DFT results

Q: What does DFT (r2SCAN) give for Mg3Ir2PtIn3(10-10) surface in #189 (6.6 Å thick)?
A: The γ_surf is 1.27 J/m^2.

Q: What does PET-OMAD-S (machine-learned potential) give for TiHfCN(110) surface in #123 (6.6 Å thick)?
A: The γ_surf is 1.72 J/m^2.

Q: What does HISS give for BaMg2O3(100) surface in #71 (7.1 Å thick) (remark: doubtful: it includes the strain energy of another functional's geometry)?
A: The γ_surf is 1.33 J/m^2.

Q: What does DFT (r2SCAN) give for the (101) surface of Sc2HfP2 in P4/mbm (12.7 Å film)?
A: The γ_surf is 1.92 J/m^2.

Task: estimate the DFT (r2SCAN) result for the (10-10) surface of Y3PdIn2Al3 in P-62m (18.5 Å film).
Answer: γ_surf 1.22 J/m^2

Task: estimate the rev-vdW-DF2 result for ordered Cd0.8Hg0.2Te(100) surface in #119 (9.2 Å thick) (remark: doubtful: it includes the strain energy of another functional's geometry).
Answer: γ_surf 0.29 J/m^2

Task: estimate the PET-OMat-S+D3(BJ) (machine-learned potential) result for CsLiCu2Br4(010) surface in #23 (12.5 Å thick).
Answer: γ_surf 0.18 J/m^2

Task: estimate the DFT (r2SCAN) result for Ti5Cu(100) surface in #65 (6.0 Å thick).
Answer: γ_surf 1.91 J/m^2

Q: What does PET-OMAD-S (machine-learned potential) give for the (10-10) surface of 2H-CuAlO2 in P63/mmc (12.3 Å film)?
A: The γ_surf is 1.04 J/m^2.

Q: What does DFT (PBEsol) give for ZrHgS2(100) surface in #15 (6.2 Å thick)?
A: The γ_surf is 0.41 J/m^2.

Task: estimate the DFT (r2SCAN) result for IrPt(10-11) surface in #166 (9.5 Å thick).
Answer: γ_surf 2.22 J/m^2

Q: What does DFT-LDA give for Ge3O4(010) surface in #55 (20.9 Å thick) (remark: doubtful: it includes the strain energy of another functional's geometry)?
A: The γ_surf is 0.53 J/m^2.

Q: What does r²SCAN+SOC give for K3In2Br5(110) surface in #139 (6.5 Å thick) (remark: doubtful: it includes the strain energy of another functional's geometry)?
A: The γ_surf is 0.09 J/m^2.

Q: What does DFT (PBEsol) give for In3Se2S2(110) surface in #12 (11.1 Å thick)?
A: The γ_surf is 0.48 J/m^2.

Q: What does PET-OMAD-S (machine-learned potential) give for the (10-10) surface of Y2ZrZn3 in P-3m1 (4.2 Å film)?
A: The γ_surf is 1.23 J/m^2.

Task: estimate the hybrid DFT (HSE06) result for the (0001) surface of Rh2Pd in P-3m1 (19.8 Å film) (remark: doubtful: it includes the strain energy of another functional's geometry).
Answer: γ_surf 2.49 J/m^2

Q: What does EAM (force field) give for TaCoNi(100) surface in #107 (6.2 Å thick)?
A: The γ_surf is 2.22 J/m^2.

Task: estimate the hybrid DFT (HSE06) result for ScTiAg4(110) surface in #123 (9.7 Å thick) (remark: doubtful: it includes the strain energy of another functional's geometry).
Answer: γ_surf 1.11 J/m^2

Task: estimate the DFT (r2SCAN) result for Zr2Pd2Au(001) surface in #63 (9.7 Å thick).
Answer: γ_surf 1.53 J/m^2

Q: What does DFT (PBEsol) give for YInBi2(110) surface in #123 (5.9 Å thick)?
A: The γ_surf is 0.50 J/m^2.

Q: What does r²SCAN+SOC give for Sc2Zr3Zn2(11-20) surface in #160 (9.5 Å thick) (remark: doubtful: it includes the strain energy of another functional's geometry)?
A: The γ_surf is 1.54 J/m^2.

Q: What does hybrid DFT (HSE06) give for Ca2LaY(110) surface in #99 (10.5 Å thick) (remark: doubtful: it includes the strain energy of another functional's geometry)?
A: The γ_surf is 0.62 J/m^2.

Task: estimate the r²SCAN+SOC result for Pt5Zn(101) surface in #123 (10.7 Å thick).
Answer: γ_surf 1.80 J/m^2

Q: What does PET-OMat-S (machine-learned potential) give for YTi2Ga2(100) surface in #139 (4.0 Å thick)?
A: The γ_surf is 1.43 J/m^2.